{"formula": "amorphous InGaZnO4", "case": "reaction In-O + H2O → In-OH + H-O of one molecule with one In-O bond, at one 2.09 Å bond picked as typical, with the attacked In bonded to 5 O, and the leaving O to 1 Ga, 1 Zn and 1 In at angles of 102° and 137° to the bond", "xc": "transition-state theory on r2SCAN+rVV10", "remark": "not checked against measurements; a learned potential made the glass; other bonds change too; the search is unsure in glasses with a metal; includes the molecule's move from another atom, where it may react more easily; rough, as the saddle's unstable mode wasn't resolved; the attacked bond doesn't fully break; no tunnelling or back reaction", "log₁₀ of the elementary-step rate constant in s⁻¹ once the molecule has reached the bond, at 400 °C": 2.0, "log₁₀ of the elementary-step rate constant in s⁻¹ once the molecule has reached the bond, at 900 °C": 6.8}
{"formula": "non-crystalline In–Ga–Zn oxide with [In]:[Ga]:[Zn] = 1:3:2", "case": "36 Ga atoms, melt-quench model no. 4, without defects", "xc": "r2SCAN", "remark": "not checked against measurements; a learned potential made the glass", "standard deviation of per-atom Ga 1s binding-energy shifts in the initial-state approximation [eV]": 0.24, "most negative Ga 1s core-level binding-energy shift from the average (initial-state approximation) [eV]": -0.57, "highest initial-state Ga 1s binding energy minus the mean for the same atoms [eV]": 0.70}
{"formula": "free-standing (001) slab of polar orthorhombic (Pca21) HfO2 with 6 cation layers", "case": "polar axis ∥ c, 1×2 cell (52 Å²), OH⁻ adsorption on the (+) face and H⁺ adsorption on the (−) face, 3 each per cell", "xc": "r2SCAN+rVV10", "remark": "not checked against measurements", "cation sublattice layer spacing L1–L2 (L1 at the positive face of the polarization P) [angstrom]": 2.525, "cation sublattice layer spacing L2–L3 (L1 at the positive face of the polarization P) [angstrom]": 2.531, "cation sublattice layer spacing L3–L4 (L1 at the positive face of the polarization P) [angstrom]": 2.526, "cation sublattice layer spacing L4–L5 (L1 at the positive face of the polarization P) [angstrom]": 2.536, "cation sublattice layer spacing L5–L6 (L1 at the positive face of the polarization P) [angstrom]": 2.523}
{"formula": "non-crystalline In–Ga–Zn oxide with [In]:[Ga]:[Zn] = 2:1:1", "case": "O atom (bonded to 1 In, 1 Ga and 1 Zn; 3.80 Å from the defect) at interstitial H (charge -1; as H on metal; nearest metals Ga at 1.7 Å, Ga at 1.7 Å, Ga at 2.8 Å, Ga at 3.1 Å and Zn at 3.3 Å)", "xc": "LAK on r2SCAN geometries", "remark": "such values missed their lab check; a learned potential made the glass; usually not the lowest form at this charge", "nuclear quadrupole coupling constant C_Q of ¹⁷O [MHz]": 5.04}
{"formula": "hydroxylated h-La2O3(0001) (rearranged, surface OH) after OH → Cl substitution at 7.5 nm⁻²", "case": "reaction OH(surface) + 1/2 Cl2(g) → Cl(surface) + 1/2 O2(g) + 1/2 H2(g), 1.20 nm² slab cell", "xc": "RPBE//r2SCAN+rVV10", "remark": "not checked against measurements; a rebuilt layer, which a real surface needn't reach", "mean energy change of the reaction on going from zero to this coverage [eV]": 0.83}
{"formula": "W (110), bare", "case": "reaction HfCp(NMe2)3 → C11H22HfN3* + H* (by C-H scission; HfCp(NMe2)3 = (cyclopentadienyl)tris(dimethylamido)hafnium) at a full inhibitor layer of thiophene (bound by thiophene → C4H4S*; 2.7 per nm²), in-plane cell area 1.48 nm²", "xc": "r2SCAN+rVV10", "remark": "not checked against measurements; a product has no bond to the surface, and might desorb", "adsorbed-product state energy with respect to the isolated reactants [eV]": -0.15}
{"formula": "one Al atom on free-standing monolayer h-BN with a Stone-Wales defect", "case": "where it lands from above", "xc": "r2SCAN+rVV10", "remark": "this method missed its lab check; the atom heals the defect", "height above the mid-plane of the sheet [angstrom]": 1.57}
{"formula": "Σ99 (771)[1-10] symmetric tilt grain boundary in diamond-cubic C", "xc": "r2SCAN", "remark": "a lower structure may exist", "shortest distance between two carbon atoms [angstrom]": 1.45}
{"formula": "gas-phase dissociative electron attachment e⁻ + TiMeF3 → TiF3 + CH3⁻", "xc": "r2SCAN-D4//ωB97X-D3(BJ)", "remark": "not checked against measurements", "Eth (thermochemical, 0 K) [eV]": 2.66}
{"formula": "AlN(0001) surface terminated by NH2 on three quarters of the top Al and by NH3 on the remaining quarter", "case": "reaction N-H* + HfCp2Cl2 → N-Hf(C5H5)Cl2* + CpH (with that N pulled off the surface, so that the unit has no bond to the surface; HfCp2Cl2 = dichlorobis(cyclopentadienyl)hafnium), in-plane cell area 1.00 nm²", "xc": "ωB97M-V//r2SCAN+rVV10", "remark": "r2SCAN+rVV10 missed its lab check on barriers; a higher saddle may lie on the way; a lower path may exist; the polar slab has an unscreened field", "ΔE‡ (from the adsorbed state) [eV]": 3.28, "ΔE‡ relative to the separated reactants [eV]": 2.40}
{"formula": "reaction Ru(Me-amd)2(CO)2(g) + 4 NH3(g) → Ru(s) + 8 HCN(g) + 2 CO(g) + 11 H2(g)", "case": "Me-amd: N,N'-dimethylacetamidinate", "xc": "rev-vdW-DF2", "remark": "this method missed its lab check, putting depositions too far uphill", "electronic contribution to the reaction energy [eV]": 18.04, "Gibbs reaction energy at 200 °C, all gases at 1 bar each [eV]": 4.74, "Gibbs reaction energy at 300 °C, all gases at 1 bar each [eV]": 2.57, "Gibbs reaction energy at 400 °C, all gases at 1 bar each [eV]": 0.39}
{"formula": "silicon-I", "case": "complex formed by substitutional Sb and F at an interstitial site, most stable geometry for each charge state", "xc": "r2SCAN", "remark": "the pair may not be bound", "trace of the relaxation volume tensor for q = +2, EF at the VBM [Å^3]": 25.8, "relaxation volume ΔV_rel of the +2 charge state, Fermi energy at the conduction band edge [Å^3]": 20.2, "min. slope of formation energy vs. (001) biaxial tensile strain across orientational variants of the defect, q = +2, EF = VBM [meV/%]": -200, "maximum dE_f/dε over defect orientations for biaxial tensile strain in the (001) plane, q = +2, EF at the VBM [meV/%]": -193, "rate of change of the formation energy with uniaxial-stress tensile strain along [110], q = +2, Fermi energy at the valence band edge, lowest value over orientations [meV/%]": -138, "maximum strain derivative of the defect formation energy over orientations, uniaxial tension along [110], charge state +2, Fermi level at the VBM [meV/%]": -48}
{"formula": "F-loss channel forming CF3CCF2⁻ in DEA to gaseous C3F6", "case": "parent molecule: hexafluoropropene", "xc": "B2GP-PLYP-D3(BJ)//ωB97X-D3(BJ)", "remark": "not checked against measurements", "Eth (thermochemical, 0 K) [eV]": 2.06}
{"formula": "gas-phase reaction GaMe2(NHMe) → GaMe2 + NHMe", "xc": "a collision-limit estimate on r2SCAN-D4//PBE0-D3(BJ)", "remark": "not checked against measurements", "log10 of the upper-bound first-order rate constant (s⁻¹) in the high-pressure limit at 200 °C": -18.1, "log10 of the upper-bound first-order rate constant (s⁻¹) in the high-pressure limit at 300 °C": -11.6, "log10 of the upper-bound first-order rate constant (s⁻¹) in the high-pressure limit at 400 °C": -7.1}
{"formula": "binding of the C2H4NO2⁻ anion to [Pb(H2O)6]²⁺ yielding [Pb(C2H4NO2)(H2O)3]⁺ + 3 H2O in water", "case": "ligand, in any protonation state: glycinate", "xc": "r2SCAN-D4/SMD//B3LYP-D4 with no outer waters", "remark": "the same calculation in ωB97M-V/SMD missed its lab check; the method's mean absolute error on like measurements is 8.8 log units", "common logarithm of the equilibrium binding constant at 25 °C": 12.2}
{"formula": "fluorinated (10-10) facet of wurtzite-phase ZnO carrying 11.9 F per square nanometre", "case": "reaction Zn* + 2 F* + SiBr4(g) → Zn vacancy + ZnFBr(g) + SiFBr3(g) at a top Zn atom (originally bonded to 4 F and 1 O), 1.34 nm² slab cell", "xc": "r2SCAN+rVV10", "remark": "this method missed its lab check on which materials etch; the surface is metastable, as it has a lower form", "overall reaction energy, normalized per atom removed [eV]": 1.38}